| Formula | System | Functional | Remark | Binding energy (positive if bound) relative to 2 separate atoms of interstitial F 5.2 Å into the amorphous Al2O3 (Fermi level at the VBM of SnO) [eV] | Binding energy (positive if bound) relative to 2 separate atoms of interstitial F 5.2 Å into the amorphous Al2O3 (Fermi level at mid-gap of SnO) [eV] | Binding energy (positive if bound) relative to 2 separate atoms of interstitial F 5.2 Å into the amorphous Al2O3 (Fermi level at the CBM of SnO) [eV] |
|---|---|---|---|---|---|---|
| O vacancy with added 2 F near the interface of amorphous Al2O3 on SnO(001) | 1.1 Å into the amorphous Al2O3 from interface 1 | r2SCAN+rVV10 | one site in one model; not checked against measurements | 5.18 | 5.18 | 5.18 |